Computed values

Formula & Case & Functional & Remark & Change in zero-point energy on sublimation [kJ/mol] \\
\hline
sublimation 1/4 Zn4(OCH2tBu)4(Et)4(s) → ZnC7H16O(g) & molecular solid, space group: P42/n, formula units per primitive cell: 2 & rev-vdW-DF2 & this method missed its lab check on differences between like compounds & -3.2 \\
solid C3H9Cl3N2Si (SMILES CN(C)N(C)[Si](Cl)(Cl)Cl) & molecular solid, space group: P21/c, formula units per primitive cell: 4 & rev-vdW-DF2 & this method missed its lab check on differences between like compounds & -2.6 \\
solid Co(tBu-amd)2 & molecular crystal, space group Aea2, 2 formula units per primitive cell & rev-vdW-DF2 & this method missed its lab check on differences between like compounds & -6.1 \\
the sublimation VOF3(s) → VOF3(g) & layered structure, space group P21/c, 4 formula units per primitive cell & rev-vdW-DF2 & this method missed its lab check on differences between like compounds; the volume may be wrong, to judge by measurements & -3.7 \\
crystalline BCl3 & molecular solid, space group: P63/m, formula units per primitive cell: 2 & rev-vdW-DF2 & this method missed its lab check on differences between like compounds & -1.8 \\
solid C6H20N4Si (SMILES CN(C)N[Si](C)(C)NN(C)C) & molecular solid, space group: P-1, formula units per primitive cell: 2 & rev-vdW-DF2 & this method missed its lab check on differences between like compounds & -7.1 \\
the sublimation W2(O2CCF3)4(s) → W2(O2CCF3)4(g) & molecules joined by long bonds, space group P-1, 1 formula unit per primitive cell, hypothetical packing copied from the Mo analogue & rev-vdW-DF2 & this method missed its lab check on differences between like compounds & -2.9 \\
crystalline Mn(CO)5Cl & molecular solid, space group: Pnma, formula units per primitive cell: 4 & rev-vdW-DF2 & this method missed its lab check on differences between like compounds & -3.4 \\
Sn2F4(s) → Sn2F4(g) & molecules joined by long bonds, space group C2/c, 4 formula units per primitive cell & rev-vdW-DF2 & this method missed its lab check on differences between like compounds & 0.3 \\
crystalline Re(CO)5Br & molecular solid, space group: Pnma, formula units per primitive cell: 4 & rev-vdW-DF2 & this method missed its lab check on differences between like compounds & -2.9 \\
solid C12H32N4Si (SMILES CC(C)N[Si](NC(C)C)(NC(C)C)NC(C)C) & molecular crystal, space group C2, 1 formula unit per primitive cell & rev-vdW-DF2 & this method missed its lab check on differences between like compounds & -7.5 \\
sublimation Ga2(C2H7N2)2(Me)4(s) → Ga2(C2H7N2)2(Me)4(g) (C2H7N2 has SMILES CN(C)[NH-]) & molecular crystal, sp. gr. P-1, Z(primitive) = 1 & rev-vdW-DF2 & this method missed its lab check on differences between like compounds & -4.9 \\
solid C6H16F4N2Si (SMILES C[N+]1(C)CC[N+](C)(C)[Si-2]1(F)(F)(F)F) & crystalline molecular solid of P21 symmetry, 2 formula units per primitive unit cell & rev-vdW-DF2 & this method missed its lab check on differences between like compounds & -4.9 \\
crystalline GeF4 & molecular crystal, sp. gr. I-43m, Z(primitive) = 1 & rev-vdW-DF2 & this method missed its lab check on differences between like compounds & -2.0 \\
solid Hf(C5H5)2(CH3Se)2 (CH3Se has SMILES C[Se-]) & crystalline molecular solid of P41212 symmetry, 4 formula units per primitive unit cell & rev-vdW-DF2 & this method missed its lab check on differences between like compounds & -2.0 \\
sublimation Ga2(C2H7N2)2H4(s) → Ga2(C2H7N2)2H4(g) (C2H7N2 has SMILES CN(C)[NH-]) & molecular crystal, space group Cc, 2 formula units per primitive cell & rev-vdW-DF2 & this method missed its lab check on differences between like compounds & -4.3 \\